First-principles data

Task: estimate the r²SCAN+rVV10 result for polar orthorhombic (Pca21) HfO2 with In on 6.25% of the cation sites and compensating vacancies on 1.56% of the O sites ((001) film, εxx = εyy = 0%, single SQS cell (Hf30In2O63)) (remark: not checked against measurements).
Answer: calculated electronic band gap (counting any defect levels) 3.9 eV

Q: What does vdW-DF2 give for CF3COOH on the bare (010) surface of orthorhombic NiSi (Pnma, b the shortest lattice parameter) (coverage 0.89 per nm², reacted: split into OH (on Si) and C2OF3 (on Ni and Si), 1 C-O bond opened) (remark: not checked against measurements; the thin slab distorts; the surface is metastable, as it has a lower form; other products may be lower)?
A: The E_ads for reactive adsorption from the gas phase (negative if exothermic) is -2.67 eV.